Hf3ZrHg5 (I4mm) by PBEsol, Reuss's bound at 300 K → Reuss bulk modulus at 300 K by PBEsol 109.2 GPa